Simulation summary

When an O atom (bonded to 3 In at 2.05 to 2.14 Å) in amorphous In-Ga oxide (In:Ga = 3:1) (defect-free, quenched sample 2) is calculated with r²SCAN (remark: such values missed their lab check; a learned potential made the glass), the C_Q (e²qQ/h) of ¹⁷O is 4.89 MHz and the EFG tensor asymmetry is 0.46. We ran LAK on r2SCAN geometries on an O atom (bonded to 1 In and 2 Ga; 3.35 Å from the defect) at an O vacancy holding one H (charge +1; as H on metal; the missing O was bonded to 1 In and 2 Ga; nearest metals Ga at 1.8 Å, In at 2.2 Å, Ga at 2.3 Å, Ga at 3.4 Å and Ga at 3.7 Å) in amorphous In-Ga-O with In:Ga = 1:5 (remark: such values missed their lab check; a learned potential made the glass) and found that its C_Q (e²qQ/h) of ¹⁷O is 5.22 MHz. We ran LAK on r2SCAN geometries on an O atom (bonded to 2 Ga and 1 Zn; to 2 Ga without the defect; 3.32 Å from the defect) at an O vacancy (charge 0; the missing O was bonded to 1 In, 1 Ga and 1 Zn; nearest metals Zn at 1.5 Å, Ga at 1.6 Å, In at 2.5 Å, Ga at 3.1 Å and Ga at 3.1 Å) in amorphous phase of In-Ga-Zn-O with 1:3:2 cation stoichiometry (remark: such values missed their lab check; a learned potential made the glass) and found that its C_Q (e²qQ/h) of ¹⁷O is 4.62 MHz. We ran HSE06 on r2SCAN geometries on an O atom (bonded to 2 In and 1 Zn; to 2 In, 1 Ga and 1 Zn without the defect; 2.49 Å from the defect) at an O vacancy holding one H (charge +1; as H on metal; the missing O was bonded to 1 In and 2 Ga; nearest metals Ga at 1.8 Å, Ga at 2.0 Å, In at 2.5 Å, In at 3.2 Å and Zn at 3.2 Å) in a-InGaZnO4 obtained at a quenching rate of 270 K ps⁻¹ (remark: such values missed their lab check; a learned potential made the glass; includes a lasting rearrangement of the glass) and found that its C_Q (e²qQ/h) of ¹⁷O is 6.11 MHz.